monoclinic pentasulfur hexanitride (N6S5) (No. 15), (134)-oriented surface | r²SCAN+rVV10 | specific surface energy 0.2 J m-2
cubic ordered In0.75Ga0.25Sb (No. 215), point defect P_i | the study of a defect (r²SCAN+rVV10, against HSE06's band edges) | defect formation energy at mid-gap under the most favorable growth conditions 2.61 eV | formation energy of the interstitial with the Fermi level at midgap, referenced to the pure element 1.99 eV
YInN2 (Pmma) | r2SCAN meta-GGA | formation energy -0.9 eV atom⁻¹
orthorhombic MgFe48Sn15 (No. 42) | r2SCAN meta-GGA | bulk modulus B 120 GPa
trigonal CBTS (BaCu2SnS4) (No. 152) | r2SCAN meta-GGA (remark: another defect is cheaper) | formation energy E_f of the most favorable swap defect between two different elements 1.83 eV
tetragonal Lu2Cu2In (No. 127) | r2SCAN meta-GGA | V/N 20 Å³/atom
rhombohedral Ba5La3Te8 (No. 166) | r2SCAN meta-GGA | formation energy -2.0 eV atom⁻¹
monoclinic nickel metavanadate (NiV2O6) (No. 15) | r²SCAN+U+rVV10 | maximum local magnetic moment 1.69 μB | saturation magnetic polarisation J_s 0.20 T | energy gain of the FM state over the most stable alternative spin configuration 1 meV per magnetic atom
monoclinic Al16Sn7VO32 (No. 8) | r2SCAN meta-GGA | formation energy -2.7 eV atom⁻¹
cesium silver bismuth chloride double perovskite | optB86b-vdW | formation energy -1.5 eV atom⁻¹
ThMgPb (I4/mmm), (112) surface | r2SCAN meta-GGA (remark: on (112), next to Th) | dissociation barrier of adsorbed NH3 (r2SCAN) 0.96 eV | TS energy for NH3 bond scission calculated with the r2SCAN meta-GGA -0.073 eV
triclinic Lu4Hf3O12 (No. 2), (112)-oriented surface | r2SCAN meta-GGA | ionization potential (IP) 6.3 eV
tetragonal Pt5CdSi (No. 123) | r2SCAN meta-GGA | V/N 16 Å³/atom
triclinic NbS2ICl (No. 2), point defect Zr_Nb | the study of a defect (r²SCAN+rVV10, along one configuration coordinate) | HR factor of the defect 9.0 | room-temperature spectral width of the acceptor emission 0.30 eV
monoclinic Mg3Nb2O8 (No. 12), (021)-oriented surface | r2SCAN meta-GGA | specific surface energy 1.1 J m-2
orthorhombic BaTe2O6 (No. 63) | r2SCAN meta-GGA | electron polaron level depth (E_CBM − ε_pol) 1.75 eV | self-trapping energy of the electron polaron 0.53 eV | self-trapping energy of a metal- or metalloid-centered electron polaron 0.53 eV
cubic Ti6Ga2O (No. 225) | r2SCAN meta-GGA | surface energy of the most stable facet and termination 1.74 J m-2 | Φ (lowest-energy face, lowest-energy termination) 3.65 eV
rhombohedral Sc24In7AsS48 (No. 146) | r²SCANh | magnetic moment 0.0 μB/atom
tetragonal BiOS (No. 139) | DD-r²SCANH with spin-orbit coupling | smallest vertical gap relative to the band gap E_g, both from DD-r2SCANH 0.61 eV
hexagonal LiAl5 (No. 191), (10-12)-oriented surface | r²SCAN+rVV10 | WF 4.2 eV
LiY12Co6 (Im-3) | r2SCAN meta-GGA (remark: the magnetic order is undecided) | maximum local magnetic moment 0.90 μB | saturation magnetic polarisation J_s 0.00 T | modulus of the electron spin polarization P(E_F) 23 % | energy gain of the FM state over the most stable alternative spin configuration 4 meV per magnetic atom
orthorhombic NbW5 (No. 65) | revTPSS | formation energy 0.0 eV atom⁻¹
orthorhombic La2NiIr2 (No. 71) | r2SCAN meta-GGA | V/N 21 Å³/atom
orthorhombic divanadium carbide (V2C) (No. 60) | r2SCAN meta-GGA | formation energy -0.6 eV atom⁻¹ [lab value: V2C (phase not stated): formation enthalpy -147.28 kJ/mol (298 K)]
hexagonal Gd3CoAl3Si2 (No. 189), (10-10)-oriented surface | r2SCAN meta-GGA (remark: on (10−10), next to Al, Gd and Si) | r2SCAN final-state (FS) energy of H2 split into neighbouring adsorbates -1.10 eV
rhombohedral Ga7Te10 (No. 155) | r²SCAN+rVV10 | G 18 GPa | Young's modulus (Y) 43 GPa
tetragonal NaAu4Cd2 (No. 139), (101)-oriented surface | r2SCAN meta-GGA | WF 3.8 eV
orthorhombic Ca3PdSb2 (No. 62) | r²SCAN+rVV10 | G 28 GPa | Young's modulus (Y) 70 GPa
tetragonal Rh3CuAl2 (No. 123), (110)-oriented surface | r2SCAN meta-GGA | E_ad (intact H2O, r2SCAN) -0.43 eV
BaCu4Ge2 (R-3m), (11-20) surface | r2SCAN meta-GGA | WF 3.4 eV
triclinic ordered Sn0.9375Si0.0625H4 (No. 1), (01-1)-oriented surface | r²SCAN+rVV10 | specific surface energy 0.1 J m-2
monoclinic ordered PbCu2Hg0.6Zn0.4S4 (No. 5), (20-1)-oriented surface | r2SCAN meta-GGA | specific surface energy 0.4 J m-2